Simulation summary

r2SCAN+rVV10 predicts that triclinic NiAu2(CN)8·8H2O (P-1, triclinic) has an incompressibility of 21 GPa.
r2SCAN+U gives triclinic Co3(P2O7)2 (P-1, triclinic) an incompressibility of 34 GPa.
DFT (r2SCAN) gives tetragonal Ru3ZnAl4 (P4/mmm, tetragonal) an incompressibility of 184 GPa.
DFT (r2SCAN) predicts that rhombohedral Sc4Pd3Sn (R-3m, rhombohedral) has an incompressibility of 108 GPa.
DFT (r2SCAN) gives Ca2GeO4 (Fddd) an incompressibility of 101 GPa.
DFT (r2SCAN) predicts that monoclinic Y6SbP3S2 (C2/m, monoclinic) has an incompressibility of 85 GPa.
r2SCAN+rVV10 predicts that trigonal Bi2Ge2Se5 (P-3m1, trigonal) has an incompressibility of 40 GPa.
DFT (r2SCAN) predicts that rhombohedral Sc4Au3In (R-3m, rhombohedral) has an incompressibility of 103 GPa.